tetragonal In5Ti2Zr in I4/mmm, (100) slab, 8.5 Å thin film
functional: r²SCAN
surface energy per unit area: 1.25 J/m²